compound  symmetry  system  method  average outward movement of the atoms coordinating the defect site [Å]  displacement d_max of the most displaced host atom [Å]
In2Cu9Sc  C2/m  neutral copper vacancy defect (site 3 of 3), 36 atoms per supercell  r²SCAN  -0.047  0.103